Simulation summary

Ag2TlFeS4 (space group I-4); DFT (PBEsol); mean atomic volume: 22 A^3/atom
RuPdF6 (space group P3); DFT (PBEsol); magnetic moment: 0.1 μ_B/atom
Pd5S (space group C2/m); HSE06 hybrid DFT; calculated Eg: 0.0 eV
InNiPdSb (space group P4mm); DFT-LDA (remark: doubtful: it includes the strain energy of another functional's geometry); formation energy from the elements: -0.2 eV atom⁻¹
ZnAg2SnS4 (space group I222); PET-OMAD-S (machine-learned potential) (remark: doubtful: it relaxed to a cell whose proportions differ from the given one's by over 8%); Hill-averaged shear modulus GH: 15.56 GPa; polycrystalline Young's modulus (Hill): 39.42 GPa; Poisson's ratio (Hill): 0.267; vL (polycrystal): 3.083 km s⁻¹; transverse sound velocity vt of the polycrystalline aggregate: 1.738 km s⁻¹; Debye temperature from elastic constants: 207.7 K
ordered WS1.5Se0.5 (space group R3m); GFN1-xTB (tight binding) (remark: doubtful: it relaxed to a cell whose proportions differ from the given one's by over 8%); calculated Eg: 0.7 eV
CaSbO3 (space group R-3); r2SCAN meta-GGA; optical absorption threshold at 10 per micron: 2.480 eV; reflectance (589 nm): 20.29 %; RI at 589 nm: 2.639; k at 589 nm: 0.000; RI at 193 nm: 2.011; k at 193 nm: 1.078
Au4HfSc (space group C2/m); PET-OMat-S (machine-learned potential); mean atomic volume: 19 A^3/atom